Formula & Symmetry & observed & Functional & Result \\
\hline
CuNiHf$_{4}$ & I422 & - & r2SCAN & ρ 12.85 g/cc; energy above the convex hull of competing phases 46 meV atom⁻¹; E$_{coh}$ 5.86 eV/atom; density of states at the Fermi level 0.91 per eV per atom \\
Mg$_{4}$S$_{5}$O$_{18}$ & P2$_{1}$/m & - & r2SCAN+rVV10 & ρ 2.93 g/cc; energy above the convex hull of competing phases 42 meV atom⁻¹; E$_{coh}$ 4.76 eV/atom \\
Os$_{2}$Na$_{3}$O$_{7}$ & I4/mmm & - & r2SCAN & ρ 6.49 g/cc; energy above the convex hull of competing phases 44 meV atom⁻¹; E$_{coh}$ 4.72 eV/atom; density of states at the Fermi level 0.47 per eV per atom \\
ScNaSi$_{2}$O$_{6}$ & Pbcn & - & r2SCAN & ρ 3.20 g/cc; energy above the convex hull of competing phases 10 meV atom⁻¹; E$_{coh}$ 6.30 eV/atom \\
cubic Cu$_{2}$S & - & density 5.6 g/cm³ (β, cubic CaF2 type); Cu2S (phase not stated): cohesive energy 3.55 eV per atom (heats of formation) & r2SCAN+rVV10 & ρ 6.34 g/cc; energy above the convex hull of competing phases 95 meV atom⁻¹; E$_{coh}$ 3.91 eV/atom \\
Sr$_{2}$NI & R-3m & - & PBE & ρ 4.79 g/cc; energy above the convex hull of competing phases -108 meV atom⁻¹; E$_{coh}$ 3.54 eV/atom \\
K2CrI4F & P4/mmm & - & r2SCAN+U & ρ 3.86 g/cc; energy above the convex hull of competing phases 58 meV atom⁻¹ \\
Sn$_{2}$Tl$_{2}$S$_{5}$ & C2/c & density 5.73 g/cm³ (monoclinic, calculated from X-ray cell) & r2SCAN & ρ 5.56 g/cc; energy above the convex hull of competing phases -1 meV atom⁻¹; E$_{coh}$ 3.33 eV/atom \\
WNiRbCl$_{6}$ & P3m1 & - & r2SCAN+U+rVV10 & ρ 3.54 g/cc; energy above the convex hull of competing phases 53 meV atom⁻¹ \\
SnGaNiMn$_{2}$ & P-6m2 & - & r2SCAN & ρ 7.29 g/cc; energy above the convex hull of competing phases -5 meV atom⁻¹; E$_{coh}$ 3.69 eV/atom; density of states at the Fermi level 0.32 per eV per atom \\
CaRhTeO6 & P312 & - & r2SCAN & ρ 5.22 g/cc; energy above the convex hull of competing phases 15 meV atom⁻¹; E$_{coh}$ 4.59 eV/atom \\
Sc$_{2}$LaS$_{4}$ & Cmcm & - & r2SCAN+rVV10 & ρ 4.03 g/cc; E$_{coh}$ 5.92 eV/atom; density of states at the Fermi level 0.33 per eV per atom \\